{"formula": "Ir1 La1 Sb2", "sg": "No. 129", "xc": "PET-MAD-S 1.6 (machine-learned potential)", "remark": "without LO-TO splitting", "maximum zone-center phonon frequency (no LO-TO splitting) [cm-1]": 168}